Calculated properties

Q: What does r2SCAN+rVV10 give for Sn_Ge[0] (site 1 of 2) in monoclinic Ge2N8SiSn3 (Pm, monoclinic) (28-atom simulation cell, with respect to the elemental phases) (remark: doubtful: it includes the strain energy of another functional's geometry)?
A: The defect formation energy is 0.54 eV.

Task: estimate the AM05 result for V_Zn[0] (site 1 of 4) in monoclinic MgO2Zn (Cm, monoclinic) (32-atom simulation cell, with respect to the elemental phases) (remark: doubtful: it includes the strain energy of another functional's geometry).
Answer: defect formation energy 5.91 eV

Q: What does PBEsol give for a neutral Si vacancy in SnSiO4 (Cmmm) (24-atom cell, from the pure elements)?
A: The defect formation energy is 13.51 eV.

Task: estimate the PBE result for a neutral Si vacancy in GeSiCSn (R3m) (under -2% of biaxial strain in the (0001) plane (on the ordered crystal's own axes), 28-atom cell, from the pure elements) (remark: doubtful).
Answer: defect formation energy 1.42 eV

Q: What does r²SCAN give for V_O[0] (next to 2 Hf) in tetragonal Hf3O8Zr (I-42m, tetragonal) (24-atom simulation cell, with respect to the elemental phases) (remark: doubtful: it includes the strain energy of another functional's geometry)?
A: The defect formation energy is 6.71 eV.

Task: estimate the PBE result for As_Ti[0] in tetragonal As2Cu4P2Ti (P4/mmm, tetragonal) (36-atom simulation cell, with respect to the elemental phases).
Answer: defect formation energy 3.56 eV

Task: estimate the r²SCAN result for H_i[0] in tetragonal BiCaFZn (P4/nmm, tetragonal) (32-atom simulation cell, with respect to the elemental phases).
Answer: defect formation energy 0.76 eV

Q: What does PBEsol give for V_O[0] (site 2 of 6) in monoclinic CO4Si (P2, monoclinic) (36-atom simulation cell, with respect to the elemental phases)?
A: The defect formation energy is 4.50 eV.

Task: estimate the PBE result for V_O[0] (next to 3 Al and 1 Cd) in cubic Al4CdMgO8 (F-43m, cubic) (28-atom simulation cell, with respect to the elemental phases).
Answer: defect formation energy 4.15 eV

Task: estimate the PBEsol result for V_O[0] (site 1 of 3) in orthorhombic titanium dioxide (TiO2) (C2221, orthorhombic) (36-atom cell, O-rich growth conditions) (remark: doubtful: it includes the strain energy of another functional's geometry).
Answer: defect formation energy 6.25 eV

Q: What does PET-OMat-S (machine-learned potential) give for Al_i[0] in monoclinic AlGa2N3 (Cm, monoclinic) (36-atom simulation cell, with respect to the elemental phases)?
A: The defect formation energy is 6.36 eV.

Q: What does r2SCAN+SOC give for V_N[0] (next to 3 Hf and 3 Nb) in hexagonal Hf3N8Nb4Zr (P-6m2, hexagonal) (32-atom simulation cell, with respect to the elemental phases) (remark: doubtful: it includes the strain energy of another functional's geometry)?
A: The defect formation energy is 3.19 eV.